Calculated properties

Q: What does rev-vdW-DF2 give for the reaction NH3* + Br* → NH2* + HBr* on Si-terminated NbSi2(10-12) (remark: this method missed its lab check)?
A: The activation energy relative to the separately adsorbed reactants is 1.35 eV.

Q: What does r2SCAN+rVV10 give for the band of the Al-N stretch of NH2 bonded to Al (mixed with the motion of the slab's own bonds; one mode per cell) at the reacting site after the step N-H* + Hf(NEtMe)4 → N-Hf(NEtMe)3* + HNEtMe on AlN(10-10) surface with each top-layer Al capped by one NH2 and each top-layer N by one H (0.9 nm² surface cell) (remark: not checked against measurements; noisy force constants; the product may have lower forms)?
A: The infrared intensity per cell for polarization perpendicular to the surface is 12 km/mol.

Task: estimate the PBEsol result for the band of the torsion of CH3 bonded to N (the lower in wavenumber of 2 such; one mode per cell) at the reacting site after the step N-H* + HfCp(NMe2)3 → N-Hf(C5H5)(NMe2)2* + HNMe2 on (0001) surface of β-Si3N4 bearing 6.0 NH2 and 6.0 NH per square nanometer (1.5 nm² surface cell) (remark: such values missed their lab check in r2SCAN+rVV10; the product may have lower forms; less sure, as it couples to atoms that were held).
Answer: ω_harm 279 1/cm

Task: estimate the harmonic transition-state theory on optB88-vdW//rev-vdW-DF2 result for bond scission in SiBrI* yielding SiBr* + I* on hexagonal MoSi2(10-11) terminated by Si atoms (remark: the same calculation in rev-vdW-DF2 missed its lab check on barriers; the surface itself rearranges; the saddle has no imaginary mode on a rigid slab; the barrier may be too low, as DFT didn't follow the whole path).
Answer: log10 kf(200 °C) in s⁻¹ 8.8, log10 kf(300 °C) in s⁻¹ 9.5, log10 kf(400 °C) in s⁻¹ 10.0 and log10 of the site-normalized backward rate constant in s⁻¹ at unit coverages, 300 °C 5.3

Q: What does r2SCAN give for NbNiTe5 (Cmcm) (r2SCAN structure, axes a < b < c) (remark: without dispersion, so weakly bound layers or chains may lie too far apart)?
A: The ballistic conductance per unit area across the (111) plane is 0.272 ×10¹⁵ S/m².

Task: estimate the r2SCAN result for the H_{i}–P_{Si} center in 4H-silicon carbide (P6_3mc, #186) (hexagonal Si site, spin moment 1 μB in charge state +1 and 0 μB in charge state 0, metastable in charge state +1) (remark: one charge is never the lowest (negative U); such values missed their lab check).
Answer: free-to-bound emission linewidth at 0 K (electron capture in charge state +1) 0.46 eV

Q: What does transition-state theory on rev-vdW-DF2//r2SCAN+rVV10 give for the reaction Mo(PhEt)2 → C16H19Mo* + H* (by C-H scission; Mo(PhEt)2 = bis(ethylbenzene)molybdenum) at a full inhibitor layer of acetic acid (bound by AcOH → C2H3O* + O* + ½ H2; 3.9 per nm²) on clean (110) facet of Mo (surface cell area 1.54 nm², p = 10 Pa) (remark: not checked against measurements; its electronic state is in doubt; with estimated vibrations)?
A: The Arrhenius activation energy at 250 °C, relative to the adsorbed state is 2.49 eV and the log10 of the first-order rate constant for reaction of the adsorbed species, in s⁻¹, at 250 °C is -11.5.

Q: What does r2SCAN give for a Ga atom (neighbours O at 1.88, 1.88 and 1.90 Å; H at 1.53 Å; nearest metal Ga at 2.93 Å; 1.53 Å from the defect) at interstitial H (charge -1; as H on metal; nearest metals Ga at 1.5 Å, Ga at 2.8 Å, Ga at 3.1 Å, Ga at 3.3 Å and In at 3.4 Å) in amorphous In-Ga oxide (In:Ga = 1:5) (remark: such values missed their lab check; a learned potential made the glass; usually not the lowest form at this charge)?
A: The ⁷¹Ga QCC (C_Q) is -27.2 MHz and the asymmetry ηQ of the quadrupole coupling tensor is 0.64.

Task: estimate the harmonic transition-state theory on rev-vdW-DF2 result for the reaction Hhfac* → hfac* + H* on Rh(111) (Hhfac: hexafluoroacetylacetone (enol), hfac: hexafluoroacetylacetonate) (remark: this method missed its lab check on barriers).
Answer: log10 kf(200 °C) in s⁻¹ 6.0, log10 kf(300 °C) in s⁻¹ 7.3, log10 kf(400 °C) in s⁻¹ 8.2, log10 of the site-normalized backward rate constant in s⁻¹ at unit coverages, 300 °C 5.3 and base-10 logarithm of the reactive sticking coefficient at 300 °C 0.0

Q: What does a collision-limit estimate on ωB97M-V//PBE0-D3(BJ) give for the gas-phase reaction HfCl3I → HfCl2I + Cl (remark: not checked against measurements)?
A: The log10 of an upper bound on the high-pressure rate constant in s⁻¹ at 200 °C is -38.2, the log10 of an upper bound on the high-pressure rate constant in s⁻¹ at 300 °C is -28.5 and the log10 of an upper bound on the high-pressure rate constant in s⁻¹ at 400 °C is -21.7.

Task: estimate the RPBE result for hcp Ru asymmetric 64° GB (8 -9 1 12)/(3 2 -5 -18) with interstitial O (MLIP stability rank 82/159 (rank 1 most stable), solute coverage 0.8 atoms/nm²) (remark: not checked against measurements).
Answer: segregation energy relative to the most stable bulk Ru site (negative = bound) -1.00 eV

Task: estimate the PBE0-D4//rev-vdW-DF2 result for solid Zn(C9H7N2)2 (C9H7N2 has SMILES c1ccc(-c2ccc[n-]2)nc1) (molecular crystal, space group P41212, 4 formula units per primitive cell) (remark: the same calculation in rev-vdW-DF2 missed its lab check on differences between like compounds).
Answer: electronic sublimation energy (no vibrational corrections) 150.8 kJ mol⁻¹, latent heat of sublimation at 298 K, estimated by subtracting 2RT from the static energy 145.9 kJ mol⁻¹ and change in D4 dispersion energy on sublimation (static, gas minus crystal) 136.5 kJ mol⁻¹

Task: estimate the r2SCAN on r2SCAN+rVV10 geometries result for an O atom (bonded to Mo, and to Zr of the surface) of intact adsorbed MoO2Cl2 on clean monoclinic ZrO2(-111) surface (adsorbate coverage of 0.75 per nm²) (remark: at best metastable, as a reacted form is lower).
Answer: ground-state Bader charge of O -0.99 e, Bader charge on O in the core-hole state, including the charge of the hole -0.66 e and extra electrons in the adsorbate's Bader volumes with the core hole relative to the ground state (overestimate of charge transfer) 0.35

Task: estimate the HSE06 (relaxed in HSE06) result for H_i in a-In-Ga-O (In:Ga = 1:2) (180-atom model no. 1) (remark: a learned potential made the glass; not checked against measurements; the RPA puts such levels lower in energy).
Answer: (+1/-1) transition level below the conduction band minimum (most stable site for each charge state, hydride only for charge -1) -0.63 eV and CTL (+1/-1) depth from the CBM, most stable site at each charge -0.28 eV

Task: estimate the ωB97M-V//ωB97X-D3(BJ) result for the gas-phase dissociative electron attachment e⁻ + BiH3 → BiH2⁻ + H (remark: not checked against measurements).
Answer: thermochemical reaction threshold ΔE(0 K) 1.18 eV

Task: estimate the LAK ΔSCF on r2SCAN geometries result for an O atom (neighbours Ga at 1.86 Å (which has 4 O), In at 2.16 Å (5 O), In at 2.26 Å (6 O); 2.71 Å from the defect) at an O vacancy holding one H (charge -1; as H on metal; the missing O was bonded to 2 In and 2 Ga; nearest metals Ga at 2.0 Å, In at 2.2 Å, In at 2.4 Å, Ga at 2.5 Å and Ga at 3.3 Å) in amorphous In-Ga mixed oxide with a molar In-to-Ga ratio of 3:1 (remark: not checked against measurements; a learned potential made the glass; it may ionize in a larger cell; metals trap two of the electrons, and in HSE06 such forms are almost never as stable as charge +1; includes a lasting rearrangement of the glass; without the cell's charged background, about 0.2 eV higher per unit of positive charge).
Answer: ΔBE(O 1s) relative to the O mean in the defect-free film 0.51 eV